First-principles data

Calculations on the gas-phase reaction MoO2Br2 + Si(NH2)(OSiH3)3 → MoO(OSi(OSiH3)3)(NH2)Br2 (second reactant: a molecular model of an amino group on oxide; surface modeled: silicon oxynitride) with PW6B95-D3(BJ)//ωB97X-D3(BJ) (remark: not checked against measurements; another of the model's groups binds in the highest saddle, which may lie too low) yield an activation enthalpy at 298 K relative to the separated reactants on the singlet surface of -8.0 kJ/mol. Calculations on the gas-phase formation of Zr(PH2)Cl3 and HCl from ZrCl4 and PH3 by protonolysis with PBE0-D3(BJ)//ωB97X-D3(BJ) (remark: the same calculation in ωB97M-V missed its lab check on activation energies; the saddle lies below the separated products) yield an activation enthalpy at 298 K relative to the separated reactants on the singlet surface of 126.1 kJ/mol. With PBE0-D3(BJ)//ωB97X-D3(BJ), we obtain for the gas-phase formation of Ta(CH3)(OH)2Cl2 and CH4 from Ta(CH3)2(OH)Cl2 and H2O by protonolysis (remark: the same calculation in ωB97M-V missed its lab check on activation energies) an activation enthalpy at 298 K relative to the separated reactants on the singlet surface of 25.4 kJ/mol. Calculations on the gas-phase protolysis ScBr3 + CH3C(O)OH → Sc(CH3C(O)O)Br2 + HBr with PW6B95-D3(BJ)//ωB97X-D3(BJ) (remark: the same calculation in ωB97M-V missed its lab check on activation energies; the saddle lies below the separated products) yield an activation enthalpy at 298 K relative to the separated reactants on the singlet surface of -70.9 kJ/mol. With PBE0-D3(BJ)//ωB97X-D3(BJ), we obtain for the gas-phase silylation NiCl2 + Si2Cl6 → Ni(SiCl3)Cl + SiCl4 (remark: not checked against measurements) an enthalpy barrier at 298 K with respect to the free reactants on the triplet potential energy surface of 63.2 kJ/mol. With PW6B95-D3(BJ)//ωB97X-D3(BJ), we obtain for the protolysis WO2Cl2 + (CH3)2NNH2 → WO2(CH3N(CH3)NH)Cl + HCl (gas phase) (remark: the same calculation in ωB97M-V missed its lab check on activation energies) an activation enthalpy at 298 K relative to the separated reactants on the singlet surface of 9.4 kJ/mol. With CCSD(T)//ωB97X-D3(BJ), we obtain for the vapor-phase ligand metathesis of NbH2Cl3 with SiH4 giving NbH3Cl2 and SiH3Cl (remark: not checked against measurements; a lower saddle may exist; its basis overbinds saddles with such heavy atoms, so the barrier is probably too low) an activation enthalpy at 298 K relative to the separated reactants on the singlet surface of 74.2 kJ/mol. With ωB97M-V//ωB97X-D3(BJ), we obtain for the gas-phase ligand exchange TaH3F2 + SiH4 → TaH4F + SiH3F (remark: not checked against measurements; the saddle lies below the separated products) an activation enthalpy at 298 K relative to the separated reactants on the singlet surface of 94.6 kJ/mol.